Computed values

According to r2SCAN, a neutral missing gallium atom (site 2 of 2) in CdGa2Se2Te2 (space group P1) (35-atom cell) has a total magnetization of the cell of 1 Bohr magnetons and a maximum spin magnetic moment on a single atom of 0.321 Bohr magnetons. According to LDA, an iridium dopant on a magnesium site in wurtzite MgSe (space group P6_3mc) (2.78% Ir) has a total magnetization of the cell of 3 Bohr magnetons and a maximum spin magnetic moment on a single atom of 1.786 Bohr magnetons. According to PBEsol, Sb substituting for Se in Ba3InSe4Br (space group Fmmm) (1 in 16) has a total magnetization of the cell of 1 Bohr magnetons and a maximum spin magnetic moment on a single atom of 0.250 Bohr magnetons. According to r2SCAN+D3(BJ), an iron dopant on a copper site in C2CuN3 (space group Cmcm) (1 in 6) (remark: doubtful) has a total magnetization of the cell of 3 Bohr magnetons and a maximum spin magnetic moment on a single atom of 2.888 Bohr magnetons. According to r2SCAN+D3(BJ), a neutral missing yttrium atom in yttrium zirconium oxide (Y2ZrO5) (space group C2/c) (32-atom cell) has a total magnetization of the cell of 3 Bohr magnetons and a maximum spin magnetic moment on a single atom of 0.841 Bohr magnetons. According to PBEsol, a neutral Co vacancy in LaCoN3 (space group C2/m) (30-atom cell) has a total magnetization of the cell of 1 Bohr magnetons and a maximum spin magnetic moment on a single atom of 0.742 Bohr magnetons. At the r2SCAN level, a calcium dopant on an yttrium site in FNaO4PY (space group C2/m) (1 in 4) shows a total magnetization of the cell of 1 Bohr magnetons and a maximum spin magnetic moment on a single atom of 0.126 Bohr magnetons. According to r2SCAN+rVV10, a tellurium dopant on a bromine site in BrIO2Y2 (space group P4mm) (1 in 4) has a total magnetization of the cell of 1 Bohr magnetons. According to TASK, a neutral missing bismuth atom (site 1 of 2) in intermetallic RbKSn2Bi2 (space group P3m1) (24-atom cell) (remark: doubtful: the moment doesn't fit the electron count, so bands are partly filled on this k-mesh) has a total magnetization of the cell of 1.111 Bohr magnetons and a maximum spin magnetic moment on a single atom of 0.161 Bohr magnetons. According to HSE06, Pb substituting for In (site 2 of 3) in In3Al4As5Sb2 (space group Cm) (1 in 9) (remark: doubtful) has a total magnetization of the cell of 0.500 Bohr magnetons and a maximum spin magnetic moment on a single atom of 0.066 Bohr magnetons. According to TASK, a selenium dopant on a silicon site (11-fold site) in iron aluminum silicide (Fe3Al2Si3) (space group P-1) (1 in 12) (remark: doubtful) has a total magnetization of the cell of 2 Bohr magnetons and a maximum spin magnetic moment on a single atom of 1.011 Bohr magnetons. According to r2SCAN+D3(BJ), a calcium dopant on a lanthanum site in strontium lanthanum tantalum oxide (Sr2LaTaO6) (space group P2_1/c) (1 in 4) has a total magnetization of the cell of 1 Bohr magnetons and a maximum spin magnetic moment on a single atom of 0.152 Bohr magnetons. At the PBEsol level, a silicon dopant on a bismuth site in barium lutetium bismuth oxide (Ba2LuBiO6) (space group C2/m) (1 in 4) shows a total magnetization of the cell of 1 Bohr magnetons and a maximum spin magnetic moment on a single atom of 0.172 Bohr magnetons. At the r2SCAN+rVV10 level, a scandium dopant on a chromium site in C40 CrSi2 (1 in 9) shows a total magnetization of the cell of 1.031 Bohr magnetons and a maximum spin magnetic moment on a single atom of 0.281 Bohr magnetons. According to r2SCAN+rVV10, a neutral missing sulfur atom (next to 2 Ag and 3 Cr) in silver chromium tantalum sulfide (Ag2Cr3TaS8) (space group P2/m) (28-atom cell) (remark: not the ground state) has a total magnetization of the cell of 18 Bohr magnetons and a maximum spin magnetic moment on a single atom of 2.902 Bohr magnetons. At the r2SCAN+D3(BJ) level, a neutral missing indium atom (site 1 of 2) in Ga2In2S3Te (space group P3m1) (32-atom cell) (remark: doubtful) shows a total magnetization of the cell of 0.999 Bohr magnetons.